Cu₂LiP (space group P3̄m1) was studied in DFT-r2SCAN, where its formation energy equals -0.33 eV per atom. F₄FeMn (space group P2/m) was studied in r²SCAN+U, where its calculated band gap equals 2.48 eV.